Simulation summary

r2SCAN+rVV10 gives SnBiSbTe4 (R3m) a harmonic average of the effective mass of holes over crystal directions of 0.070 m₀.
DFT (PBE) gives CsRbSnCl6 (F-43m) (remark: doubtful) a harmonic average of the effective mass of holes over crystal directions of 2.038 m₀.
DFT (PBEsol) predicts that BiSbAsPO8 (Pm) has a harmonic average of the effective mass of holes over crystal directions of 0.932 m₀ and a highest phonon frequency at q = 0 for the cell used in the calculation of 1009 cm⁻¹.
PBE+D4 gives a sheet of BiSbS2I2 (Pmn21) (2 layers) a harmonic average of the effective mass of holes over crystal directions of 0.970 m₀.
DFT (PBE) predicts that Lu2Y2N3F3 (Pm) has a harmonic average of the effective mass of holes over crystal directions of 0.913 m₀.
DFT (PBEsol) predicts that Y2ScGaN4 (R3m) has a harmonic average of the effective mass of holes over crystal directions of 0.584 m₀, a shear modulus (VRH average) of 80.51 GPa, a modulus of elasticity (Hill average) of 211.1 GPa, a single-crystal elastic constant C11 of 323.9 GPa and a single-crystal elastic constant C12 of 138.7 GPa.
DFT (PBE) predicts that Zn4SnGeSi2N8 (P1) (remark: doubtful) has a harmonic average of the effective mass of holes over crystal directions of 1.032 m₀.
BLYP predicts that Sr2HfZrS2O4 (I4/m) (remark: doubtful) has a harmonic average of the effective mass of holes over crystal directions of 3.594 m₀.
r2SCAN meta-GGA predicts that GaAl4P5 (I-4) has a harmonic average of the effective mass of holes over crystal directions of 0.335 m₀.
PBE+D3 predicts that Sr2OI2 (Ibam) (remark: doubtful) has a harmonic average of the effective mass of holes over crystal directions of 1.022 m₀.
DFT-LDA predicts that SbAs7S12 (Pm) (remark: doubtful) has a harmonic average of the effective mass of holes over crystal directions of 0.692 m₀.
PBE+D3(BJ) gives a sheet of InGaS2 (R3m) (2 layers) a harmonic average of the effective mass of holes over crystal directions of 3.599 m₀.
TPSS gives PbMg2I3Br3 (Pm) a harmonic average of the effective mass of holes over crystal directions of 1.440 m₀.
DFT (PBE) predicts that CaPbHf2O6 (I-42m) has a harmonic average of the effective mass of holes over crystal directions of 1.422 m₀.
DFT (PBE) gives Al2InP2As (Cm) a harmonic average of the effective mass of holes over crystal directions of 0.248 m₀ and an energy relative to the composition-weighted average of In3P2As and Al3P2As in their Cm forms of 14.65 meV/atom.
PBE+D3(BJ) predicts that ZrSn2S6 (C2/m) has a harmonic average of the effective mass of holes over crystal directions of 0.515 m₀.
DFT (PBEsol) predicts that HfZrGeSiO8 (I-4) (remark: doubtful) has a harmonic average of the effective mass of holes over crystal directions of 1.460 m₀.
PBE+D3(BJ) gives ScVAs2Br2 (Pm) (remark: doubtful) a harmonic average of the effective mass of holes over crystal directions of 2.088 m₀.
optB88-vdW predicts that SnGe2N4 (I-42d) (remark: doubtful) has a harmonic average of the effective mass of holes over crystal directions of 1.698 m₀.
rev-vdW-DF2 gives K2TlLi3I3Br3 (Cm) a harmonic average of the effective mass of holes over crystal directions of 0.916 m₀.
BLYP predicts that Mg14SiGeN12 (I222) has a harmonic average of the effective mass of holes over crystal directions of 1.221 m₀.
r2SCAN+D3(BJ) predicts that Sn2GeSSe5 (Cm) has a harmonic average of the effective mass of holes over crystal directions of 0.821 m₀.
DFT-LDA gives YLuNi2Sb2 (P-4m2) (remark: doubtful: the gap is so narrow that the bands may be inverted) a harmonic average of the effective mass of holes over crystal directions of 0.235 m₀.
GLLB-SC predicts that a sheet of WMoS2Se2 (Pm) (2 layers) has a harmonic average of the effective mass of holes over crystal directions of 1.191 m₀.